Computed values

crystal  case  theory  remark  result
gaseous ScCl3  -  PBE0-D3(BJ)  -  permanent dipole moment 0.01 D; highest occupied molecular orbital (HOMO) level -9.26 eV; computed HOMO-LUMO gap 6.06 eV; vibrational energy at 0 K 9.4 kJ mol⁻¹; standard molar entropy S°_m(298 K) 330 J/(mol K)
isolated neutral Br–Ba atom pair  μ < 0 if Ba is δ−, lowest-energy electronic solution found  scalar-relativistic r²SCAN  -  dipole moment at R = 2.2 Å 2.33 D; dipole moment at R = 2.4 Å 3.10 D
gaseous SnH2(NHMe2)  -  PBE0-D3(BJ)  -  dipole moment μ 4.58 D; energy of the highest-lying occupied molecular orbital -5.57 eV; computed HOMO–LUMO gap 4.76 eV; zero-point vibrational correction 281.4 kJ mol⁻¹; absolute entropy at 298 K (standard state) 352 J/(mol K); calculated harmonic wavenumber of the strongest IR absorption band 1671 1/cm
gaseous LaI2(OH)  name: hydroxodiiodolanthanum  ωB97M-V without VV10//ωB97X-D3(BJ)  -  molecular dipole moment 3.76 D
isolated neutral Mo–La atom pair  μ < 0 if La is δ−, lowest-energy electronic solution found  scalar-relativistic r²SCAN  -  dipole moment at R = 0.35 Å -4.30 D; dipole moment at R = 0.4 Å -3.83 D; dipole moment at R = 0.45 Å -3.43 D; dipole moment at R = 0.5 Å -2.22 D; dipole moment at R = 0.6 Å -1.36 D; dipole moment at R = 0.7 Å -0.92 D
gaseous Zr(nPr)(NMe2)3  -  PBE0-D3(BJ)  -  dipole moment μ 1.43 D; energy of the highest-lying occupied molecular orbital -5.86 eV; computed HOMO–LUMO gap 5.56 eV; zero-point vibrational correction 881.4 kJ mol⁻¹; absolute entropy at 298 K (standard state) 623 J/(mol K); calculated harmonic wavenumber of the strongest IR absorption band 2967 1/cm
gaseous NiCl  name: nickel monochloride  ωB97M-V without VV10//ωB97X-D3(BJ)  an electronic state is unsure  molecular dipole moment 5.12 D
isolated neutral C–Te atom pair  μ < 0 if Te is δ−, lowest-energy electronic solution found  scalar-relativistic r²SCAN  -  dipole moment at R = 1 Å -0.21 D; dipole moment at R = 1.1 Å 2.54 D; dipole moment at R = 1.2 Å 3.26 D; dipole moment at R = 1.3 Å 3.58 D; dipole moment at R = 1.4 Å 3.65 D; dipole moment at R = 1.5 Å 3.57 D
isolated neutral Sr–Nb atom pair  μ < 0 if Nb is δ−, lowest-energy electronic solution found  scalar-relativistic r²SCAN  -  dipole moment at R = 0.7 Å -1.05 D; dipole moment at R = 0.8 Å -0.26 D; dipole moment at R = 0.9 Å -0.27 D; dipole moment at R = 1 Å -0.51 D; dipole moment at R = 1.1 Å -0.36 D; dipole moment at R = 1.2 Å 0.03 D
gaseous TiI4  -  PBE0-D3(BJ)  -  dipole moment μ 0.00 D; energy of the highest-lying occupied molecular orbital -7.77 eV; computed HOMO–LUMO gap 4.16 eV; zero-point vibrational correction 8.7 kJ mol⁻¹; absolute entropy at 298 K (standard state) 411 J/(mol K); calculated harmonic wavenumber of the strongest IR absorption band 335 1/cm
isolated neutral Se–Te atom pair  μ < 0 if Te is δ−, lowest-energy electronic solution found  scalar-relativistic r²SCAN  -  dipole moment at R = 0.7 Å -1.94 D; dipole moment at R = 0.8 Å -1.58 D; dipole moment at R = 0.9 Å -1.01 D; dipole moment at R = 1 Å -0.71 D; dipole moment at R = 1.1 Å -0.60 D; dipole moment at R = 1.2 Å -0.57 D
gaseous Ti(C13H28N3)(C5H5)2 (C13H28N3 has SMILES CC(C)N=C([N-]C(C)C)N(C(C)C)C(C)C)  from the crystal with space group P21/c, 4 formula units per primitive cell  rev-vdW-DF2  -  molecular dipole moment 2.20 D; mean bond length ⟨d(Ti–N)⟩ 2.180 Å; mean bond length ⟨d(Ti–C)⟩ 2.396 Å